r²SCAN+U gives sidorenkite (sodium manganese carbonophosphate) an avg. Bader charge (Na) of 0.89 e, an avg. Bader charge (Mn) of 1.57 e, an avg. Bader charge (C) of 2.33 e, an avg. Bader charge (P) of 3.86 e and an avg. Bader charge (O) of -1.49 e. r²SCAN predicts that IrNiAs6 (space group C2/m) has an avg. Bader charge (Ni) of 0.13 e, an avg. Bader charge (Ir) of -0.28 e and an avg. Bader charge (As) of 0.02 e. r²SCAN+U gives MoKF6 (space group Immm) an avg. Bader charge (K) of 0.94 e, an avg. Bader charge (Mo) of 3.02 e and an avg. Bader charge (F) of -0.66 e. r²SCAN gives Ag13Al2 (space group P-1) an avg. Bader charge (Ag) of -0.15 e and an avg. Bader charge (Al) of 0.99 e. r²SCAN gives Ag2PdY (space group I4/mmm) an avg. Bader charge (Y) of 1.70 e, an avg. Bader charge (Pd) of -0.90 e and an avg. Bader charge (Ag) of -0.40 e. r²SCAN gives Ba2TiNbS6 (space group R-3m) an avg. Bader charge (Ba) of 1.56 e, an avg. Bader charge (Ti) of 1.78 e, an avg. Bader charge (Nb) of 1.94 e and an avg. Bader charge (S) of -1.14 e. r²SCAN gives Sr2P3 (space group Pnna) an avg. Bader charge (Sr) of 1.41 e and an avg. Bader charge (P) of -0.94 e. r²SCAN gives Pd7La (space group Fm-3m) an avg. Bader charge (La) of 1.44 e and an avg. Bader charge (Pd) of -0.21 e.